First-principles data

formula  case  theory  remark  ground-state Bader charge of Si [e]  Bader charge on core-ionised Si, counting the hole's positive charge [e]
hydrogen-passivated Si(100)-2×1 surface with a single H on every dimer atom  surface Si atom (bonded to H and 2 Si, and to S of the adsorbate; 0.1 Å above the adsorbate-free surface's top heavy atom) beside reacted SO2 (inserted into a surface Si-Si bond), coverage 0.85 per nm²  r2SCAN on r2SCAN+rVV10 geometries  other products may be lower  1.04  -0.27